| compound | space group | case | theory | result | measured |
|---|---|---|---|---|---|
| NbMoSe4 | P-6m2 | Sb_Se (next to 3 Nb), substituted fraction x = 1/16 | PBE+D3(BJ) | unit-cell edge length a 3.311 Å; c-axis lattice parameter 12.95 Å; mean distance between the dopant and its 3 nearest neighbours 2.920 Å; volume change per atom 0.334 % | - |
| Tl3InGa2C3 | P-62m | - | PBEsol | unit-cell edge length a 6.171 Å; c-axis lattice parameter 5.121 Å; density 8.881 g/cm³; nearest-neighbor distance averaged over all atoms 2.396 Å; shortest interatomic distance d_min 2.000 Å | - |
| high-temperature tetragonal NbPO5 | - | Si_P, substituted fraction x = 1/4 | PBE | unit-cell edge length a 6.528 Å; c-axis lattice parameter 4.155 Å; mean distance between the dopant and its 4 nearest neighbours 1.628 Å; volume change per atom 0.569 % | - |
| ordered Zr0.25Ti0.75N | C2/m | - | PBE | unit-cell edge length a 10.17 Å; unit-cell parameter b 3.071 Å; c-axis lattice parameter 5.340 Å; density 5.881 g/cm³; nearest-neighbor distance averaged over all atoms 2.116 Å; β angle of the conventional unit cell 99.96 ° | - |
| β-Ge3N4 | P63/m | Al substituting for Ge, 1 in 12 | PBE | unit-cell edge length a 8.150 Å; c-axis lattice parameter 3.104 Å; mean distance between the dopant and its 4 nearest neighbours 1.862 Å; volume change per atom 0.300 % | - |
| In2GaP3 | P3m1 | Sn_In (site 2 of 2), substituted fraction x = 1/8 | PBEsol | unit-cell edge length a 4.070 Å; c-axis lattice parameter 9.952 Å; mean distance between the dopant and its 4 nearest neighbours 2.538 Å; volume change per atom 0.855 % | - |
| Ta2ZrN3 | P-6m2 | - | PBEsol | unit-cell edge length a 2.962 Å; c-axis lattice parameter 17.56 Å | - |
| GeS | R3m | - | PBEsol | unit-cell edge length a 3.760 Å; c-axis lattice parameter 9.458 Å; density 4.505 g/cm³; nearest-neighbor distance averaged over all atoms 2.557 Å; mean Ge–neighbor distance (6 nearest neighbors) 2.689 Å | GeS (amorphous): density = 3.31 g/cm³ (red-brown form, specific gravity) |